With r2SCAN, we obtain for Si substituting for Mo at the coincidence interface of tetragonal MoSi2(110) with TiN(001) (one antisite atom per 1.06 nm², matched at 6:12 surface cells, rotated by 1.7°, TiN strained by 2.7% and -3.8%) (remark: not checked against measurements; an idealized interface, with no sites tried inside the TiN) a free-surface segregation energy from a substitutional site in bulk MoSi2 (negative if bound) (antisite atom on the TiN fracture surface) of -3.70 eV.